| formula | symmetry | method | result |
|---|---|---|---|
| wurtzite-derived CdGeN2 | - | r²SCAN+rVV10 | density 6.78 g/cm³; energy above competing phases -29 meV/atom; cohesive energy 3.89 eV/atom |
| MAX-phase Hf2GeC | - | r2SCAN meta-GGA | density 11.59 g/cm³; energy above competing phases 24 meV/atom; cohesive energy 6.94 eV/atom; states at Fermi level 0.35 per eV per atom |
| ordered In0.5Al0.5BO3 | C2, No. 5 | r2SCAN meta-GGA | density 4.53 g/cm³; energy above competing phases 66 meV/atom; cohesive energy 6.08 eV/atom |
| BiSbO2S | Pnma, No. 62 | r²SCAN+D4 | density 6.53 g/cm³; energy above competing phases 106 meV/atom |